Computed values

DFT (r2SCAN) predicts that orthorhombic PtCo5Sc6 (Cmmm) has a scandium 3d occupation number per atom of 2.0, an occupied Sc 3d band center relative to the Fermi level of -1.82 eV, a cobalt 3d occupation number per atom of 7.9, an occupied Co 3d band center relative to the Fermi level of -1.69 eV, a platinum 5d occupation number per atom of 9.0 and an occupied Pt 5d band center relative to the Fermi level of -3.94 eV.
DFT (r2SCAN) gives Y4As3Se (I4/mmm) an elastic modulus c11 of 199 GPa, an elastic modulus c12 of 26.0 GPa, an elastic modulus c13 of 25.9 GPa, an elastic modulus c33 of 197 GPa, an elastic modulus c44 of 43.9 GPa and an elastic modulus c66 of 44.0 GPa.
DFT (r2SCAN) predicts that SrCaO2 (I41/amd) has a strontium electric field gradient (V_zz) of 3.82 ×10²¹ V/m², an EFG asymmetry parameter η at the Sr site of 0.00, a size of the Sr NMR quadrupolar coupling C_Q of 28.2 MHz, a position of the highest-frequency peak in the strontium NQR spectrum of 4.70 MHz, a calcium electric field gradient (V_zz) of -2.56 ×10²¹ V/m² and an EFG asymmetry parameter η at the Ca site of 0.00.
DFT (r2SCAN) predicts that orthorhombic Pt2MnMg (Cmmm) has a magnitude of the spin contribution to the manganese magnetic moment in the presence of SOC of 4.05 μB.
DFT (r2SCAN) predicts that orthorhombic Ga2CoY5 (Pbam) has a mean Bader atomic volume of yttrium of 18.8 Å3, a mean Bader atomic volume of cobalt of 33.3 Å3 and a mean Bader atomic volume of gallium of 34.9 Å3.
DFT (r2SCAN) predicts that tetragonal GaNiTa4 (P4/mcc) has a ħω_p (intraband, unscreened) of 2.44 eV, a lowest principal unscreened plasma frequency of 2.12 eV, a lowest bulk plasmon energy of 19.36 eV, a total solar absorptance of an opaque surface of 43 %, a fraction of daylight transmitted by a 10-nm-thick film of 18 % and a spectral extent of optical hyperbolicity of 0.00 eV.
r²SCAN+rVV10 shifted to the HSE06 gap gives RbUOCl4 (C2/m) a long-wavelength limit of the optical refractive index n_∞ of 1.78, a high-frequency dielectric constant ε_∞ of 3.18, a refractive index at a wavelength of 589 nm of 1.82, an optical anisotropy Δn in the long-wavelength limit of 0.059, a Δn at 589 nm of 0.068 and an Abbe value of 35.
DFT (r2SCAN) gives orthorhombic Al2MnZr (Cmcm) a ħω_p (intraband, unscreened) of 3.08 eV, a lowest principal unscreened plasma frequency of 2.70 eV, a lowest bulk plasmon energy of 16.54 eV, a total solar absorptance of an opaque surface of 45 %, a fraction of daylight transmitted by a 10-nm-thick film of 22 % and a spectral extent of optical hyperbolicity of 0.00 eV.
DFT (r2SCAN) gives orthorhombic Au10Pt2Ca (Fmmm) a Ca 3d PDOS at E_F (states/eV/Ca atom) of 0.11, a Pt 5d PDOS at E_F (states/eV/Pt atom) of 0.36 and an Au 5d PDOS at E_F (states/eV/Au atom) of 0.079.
DFT (r2SCAN) predicts that orthorhombic SnP2 (Cmmm) has an electronic DOS at the Fermi energy of 0.35 per eV per atom.
DFT (r2SCAN) gives MgRhPd2B (P4/mmm) a rhodium 4d occupation number per atom of 8.5, an occupied Rh 4d band center relative to the Fermi level of -2.24 eV, a palladium 4d occupation number per atom of 9.3, an occupied Pd 4d band center relative to the Fermi level of -3.29 eV, a boron 2p occupation number per atom of 2.4 and an occupied B 2p band center relative to the Fermi level of -4.61 eV.
DFT (r2SCAN) predicts that tetragonal In6Ni4La (I-42m) has a lightness in the CIE L*a*b* color space of 81, a CIELAB a* (+ red, − green) of 0.00, a colour coordinate b* of 4 and a chroma in the CIE L*a*b* colour space of 4.
r²SCAN+SOC predicts that monoclinic C6H14Bi2I8N2O4S2 (P21) has a hole-band spin splitting of 29 meV, a valence-band spin-splitting constant of 0.21 eV Å, an energy separation of the spin-split conduction bands of 41 meV and a linear spin-splitting coefficient of the conduction band of 0.25 eV Å.
hybrid DFT (HSE06) predicts that rhombohedral CaPtB2O6 (R-3) has a calculated band gap of 4.08 eV.
DFT (r2SCAN) predicts that tetragonal Al2Pd3Mg (P4/mmm) has an electronic DOS at the Fermi energy of 0.32 per eV per atom.
DFT (r2SCAN) predicts that hexagonal AlLaGe (P63/mmc) has an interband ε_2 at 3 eV of 14 and an interband ε_2 at 5 eV of 8.4.
DFT (r2SCAN) gives trigonal Zr3HfC2Sb2 (P3m1) a V/N of 17.9 Å^3/atom.
DFT (r2SCAN) gives orthorhombic PdTiAs (Pnma) a mean Bader charge on titanium atoms of 1.40 e, a mean Bader charge on palladium atoms of -0.50 e and a mean Bader charge on arsenic atoms of -0.90 e.
r²SCAN+rVV10 gives K3HgI3 (R-3) a mean Bader charge on potassium atoms of 0.83 e, a mean Bader charge on mercury atoms of -0.10 e and a mean Bader charge on iodine atoms of -0.80 e.
r²SCAN shifted to the HSE06 gap+SOC gives tetragonal Li2CsI3 (P-4m2) a long-wavelength limit of the optical refractive index n_∞ of 1.82, a high-frequency dielectric constant ε_∞ of 3.31, a refractive index at a wavelength of 589 nm of 1.86, an optical anisotropy Δn in the long-wavelength limit of 0.000, a Δn at 589 nm of 0.000 and an Abbe value of 27.
DFT (r2SCAN) predicts that tetragonal RuCrV2 (P4/mmm) has a σ_abs/V for a small spherical nanoparticle in water at λ = 400–700 nm of 6.7 μm²/μm³ and a σ_abs/V for a small spherical nanoparticle in water at λ = 700–1350 nm of 3.6 μm²/μm³.
r²SCAN+rVV10 predicts that rhombohedral Mo2Sb2O11 (R-3m) has a m_h* (ab plane) of 2.4 m₀.
DFT (r2SCAN) gives La4Y3ScS8 (R-3m) a formation energy from the elements of -2.32 eV per atom.
hybrid DFT (HSE06) gives monoclinic Ba5Ru2O11 (C2/c) a calculated min. direct gap of 2.72 eV.